DFT results

| formula | symmetry | system | theory | remark | result |
|---|---|---|---|---|---|
| hydroxylated α-Al₂O₃(0001) slab carrying 15.3 bridging OH groups per square nanometer of surface | - | C atom (in a molecule with no bond to the surface; bonded to O and Co; one of 2 alike) of intact adsorbed CoCp(CO)2, coverage 0.73 per nm² | r2SCAN on r2SCAN+rVV10 geometries | less sure, as electrons probably drifted into a level that the hole pulls down | Bader charge of C (with the core hole, counting its charge) 0.38 e; adsorbate's gain of Bader electrons with the core hole (which overstates the charge transfer) 0.08 |
| Ni₂Al₃ | P3̄m1 | vacancy-mediated migration of Co, on Al's site, paired with a vacancy of Al, rich limits set by the pure elements or spontaneous vacancies, ignoring other compounds | r2SCAN meta-GGA | this method missed its lab check; an upper bound; diffusion in real samples may be far faster | activation energy of diffusion with equilibrium vacancies (Ni-rich) 3.17 eV; activation energy of diffusion with equilibrium vacancies (Al-rich) 4.23 eV |
| reaction Mo((CH₃)₃CN)2(N(CH₃)₂)2* → Mo(CH₃C(CH₂)(CH₃)N)((CH₃)₃CN)(N(CH₃)₂)2* + H* on Mo(321) precovered with 9.0 NH per nm² | - | 1.67 nm² cell | harmonic transition-state theory on r2SCAN+rVV10//rev-vdW-DF2 | the same calculation in rev-vdW-DF2 missed its lab check on clean surfaces' barriers; the layer rearranges into a higher form than its reference, and a lower one may exist; it may split as it lands; the barrier may be far too high, as the path may not begin at the reactant's lowest pose; the search may have missed a lower arrangement of the layer; may be too fast, as any rise to the separated fragments isn't counted | log10 of the forward rate constant in s⁻¹ (200 °C) -7.5; log10 of the forward rate constant in s⁻¹ (300 °C) -3.4; log10 of the forward rate constant in s⁻¹ (400 °C) -0.5 |
| hydroxylated monoclinic HfO₂(1̄11) with 2.3 terminal OH and 2.3 bridging OH per nm², after 3.1 exchanges per nm² of OH for Cl | - | one impact of a neutral 50 eV Ar atom, incident along the normal, aimed at a point 0.1 Å from the highest Hf atom, on a line that passes 1.87 Å from O at the top and 0.10 Å from Hf 1.0 Å below the top, slab at 0 K, at the moment of the greatest force on the projectile | r2SCAN molecular dynamics | the pseudopotentials make the closest collision's repulsion too high; one trajectory, not a mean | force on the projectile 145.0 eV/Å; distance from the projectile to the nearest Hf atom 1.38 Å; depth of the projectile (below the host's highest atom, negative above it) -0.34 Å |
| CH₂NCCH on the Al/Cu-terminated η2-CuAl(001) surface, with a the longest and b the shortest cell axis | - | - | RPBE//rev-vdW-DF2 | the same calculation in rev-vdW-DF2 missed its lab check on binding energies | harmonic free energy of adsorption at 10 Pa (200 °C) -1.13 eV; harmonic free energy of adsorption at 10 Pa (300 °C) -0.83 eV; harmonic free energy of adsorption at 10 Pa (400 °C) -0.54 eV |
| zinc-blende GaAs | F4̄3m | Ga_As-V_As pair, net spin 0 μB at charge +1 and 1 μB at charge 0, in a metastable form at charge 0 | DD-r2SCAN + one-dimensional multiphonon theory with HSE06 coupling | from an extrapolated curve; other routes probably dominate; such values missed their lab check badly, and real capture can be far faster | direct multiphonon capture cross-section at 300 K (electron capture at charge +1) 5e-15 cm² |
| transition state of the gas-phase protolysis InCp + CH3CH2OH → In(CH3CH2O) + CpH | - | singlet path | ωB97X-D3(BJ) | - | In-C distance (breaking bond) 2.85 Å; In-C Mayer bond order (breaking bond) 0.51; H-O distance (breaking bond) 1.33 Å; H-O Mayer bond order (breaking bond) 0.32; In-O distance (forming bond) 2.16 Å; In-O Mayer bond order (forming bond) 0.50 |
| amorphous In-Ga-Zn oxide (In:Ga:Zn = 5:1:6) | - | O atom (bonded to 4 In; 2.94 Å from the defect) at an O vacancy (charge +2; the missing O was bonded to 2 In and 2 Zn; nearest metals Zn at 2.1 Å, In at 2.2 Å, In at 2.6 Å, Zn at 2.8 Å and Zn at 3.1 Å) | LAK on r2SCAN geometries | such values missed their lab check; a learned potential made the glass | quadrupole coupling C_Q of ¹⁷O 4.30 MHz |
| CO₂/fluorinated w-ZnO(101̄0) (11.9 F nm⁻²) | - | coverage 0.75 per nm², intact | ωB97M-V//r2SCAN+rVV10 | not checked against measurements; the surface is metastable, as it has a lower form | adsorption energy (negative if bound) -0.36 eV |
| Ir(C₂H₄)₂(acac) on Ir(211) with 7.7 O atoms nm⁻² preadsorbed | - | 1.82 nm² cell, acac: acetylacetonate | optB88-vdW//rev-vdW-DF2 | the same calculation in rev-vdW-DF2 missed its lab check on clean surfaces | adsorption energy (negative if bound) -2.43 eV |
| 4H-SiC | P6₃mc | As_Si-Mg_Si pair, 4H polytype, charge 0, spin 1/2, on the quasi-cubic site of Si and the quasi-cubic site of Si, about C1 symmetry, nucleus: Mg with 4 C at 2.06 to 2.17 Å, part of the defect, 2.17 Å from the atom with the most spin | HSE06 hybrid DFT | the isotropic part lacks core polarization | isotropic ²⁵Mg hyperfine coupling a 3.90 MHz; axial ²⁵Mg hyperfine coupling b (A∥ = a + 2b) -3.47 MHz |
| clean monoclinic ZrO₂(1̄11) surface | - | C atom (bonded to 3 H and N; C-N 1.43 Å) of intact adsorbed Ta(NMe2)5, coverage 0.75 per nm² | r2SCAN ΔSCF on r2SCAN+rVV10 geometries | its lab check passed, but had no case like this; partly dissociated, with a bond stretched by over 18% | core-level C 1s binding energy (from the vacuum level of the adsorbate-free surface, calibrated to one measured line) 290.76 eV |